Computed values

formula	method	remark	standard deviation over sites of the lowest single-hop barrier for F migration, charge +1 [eV]
F on O's site in amorphous In-Ga-Zn oxide (In:Ga:Zn = 2:3:1)	HISS	a learned potential made the glass; not checked against measurements; a lower hop is often missed; one hop doesn't show how mobile it is	0.61